Calculated properties

A sheet of MoSe2 was studied in PBEsol, where its calculated smallest direct gap equals 1.594 eV.
Within PW91, V6PtSi [Pm-3] is found to have a calculated energy gap of 0.00 eV.
Mo₃InS₃ [P6₃/m, no. 176] was studied in LDA, where its calculated energy gap equals 0.00 eV.
nisbite (nickel diantimonide) ((010) plane strained biaxially by +1.6%, remaining dimensions unchanged) was studied in PBEsol, where its DOS within ~0.2 eV of E_F equals 0.420 states/eV per atom, its elastic strain energy equals 7.288 meV atom⁻¹ and its average in-plane stress (σ_xx + σ_yy)/2 (tensile > 0) equals 3.416 GPa.